First-principles data

crystal, symmetry, method, result
Ba3LaAu2Ga6, No. 191, r²SCAN, unscreened plasma energy of free electrons 3.19 eV; least unscreened plasma energy over polarisations 2.55 eV; lowest plasmon 10.56 eV; plasmonic quality −ε1/ε2 at 633 nm 0.43; sunlight absorbed by an opaque piece 47 %; daylight through a 10 nm film 45 %
YbAu2, No. 139, r²SCAN, unscreened plasma energy of free electrons 3.60 eV; lowest plasmon 11.88 eV; plasmonic quality −ε1/ε2 at 633 nm 0.02; sunlight absorbed by an opaque piece 43 %; daylight through a 10 nm film 26 %; mean interband ε2 from 800 to 2500 nm 22
Pt8B2P, No. 12, r²SCAN, unscreened plasma energy of free electrons 3.94 eV; least unscreened plasma energy over polarisations 3.46 eV; lowest plasmon 21.63 eV; sunlight absorbed by an opaque piece 40 %; daylight through a 10 nm film 20 %; width of hyperbolic range 0.00 eV
TiV2Cu, P4mm, r²SCAN, unscreened plasma energy of free electrons 2.77 eV; least unscreened plasma energy over polarisations 2.38 eV; lowest plasmon 15.08 eV; sunlight absorbed by an opaque piece 41 %; daylight through a 10 nm film 18 %; width of hyperbolic range 0.00 eV
MnPd2Zn, No. 139, r²SCAN, unscreened plasma energy of free electrons 3.52 eV; least unscreened plasma energy over polarisations 3.40 eV; plasmonic quality −ε1/ε2 at 633 nm 0.15; sunlight absorbed by an opaque piece 37 %; daylight through a 10 nm film 17 %; width of hyperbolic range 0.00 eV
Ca2Ir2Cu, No. 71, r²SCAN, unscreened plasma energy of free electrons 4.50 eV; least unscreened plasma energy over polarisations 2.05 eV; lowest plasmon 8.99 eV; plasmonic quality −ε1/ε2 at 633 nm 0.08; sunlight absorbed by an opaque piece 48 %; daylight through a 10 nm film 38 %
NbRh6In5, Cmmm, r²SCAN, unscreened plasma energy of free electrons 3.63 eV; least unscreened plasma energy over polarisations 2.14 eV; lowest plasmon 12.29 eV; sunlight absorbed by an opaque piece 45 %; daylight through a 10 nm film 18 %; width of hyperbolic range 0.06 eV
Sr3Sn4, Cmcm, r²SCAN, unscreened plasma energy of free electrons 2.23 eV; least unscreened plasma energy over polarisations 1.57 eV; lowest plasmon 11.39 eV; sunlight absorbed by an opaque piece 50 %; daylight through a 10 nm film 24 %; width of hyperbolic range 0.00 eV